Task: estimate the r²SCAN result for interstitial Ar at the 90° Shockley partial in Si in Fd-3m (Burgers vector 1/6⟨112⟩, line along ⟨110⟩, glide plane (111), core structure: glide set, with the double-period reconstruction, one defect per 15.4 Å of line) (remark: not checked against measurements).
Answer: transition level above the bulk valence band (+1/0, in the bulk) 0.21 eV and transition level above the bulk valence band (0/-1, in the bulk) 0.75 eV

Task: estimate the HSE06 on r2SCAN geometries result for Cu on Si's site at the Si core of the basal 90° Shockley partial in SiC in P63mc (4H polytype, Burgers vector 1/3⟨1-100⟩, line along ⟨11-20⟩, glide plane (0001), core structure: glide set, with the single-period reconstruction, one defect per 12.3 Å of line) (remark: not checked against measurements).
Answer: transition level above the bulk valence band (-1/-2, in the bulk) 1.87 eV and transition level above the bulk valence band (-2/-3, in the bulk) 2.77 eV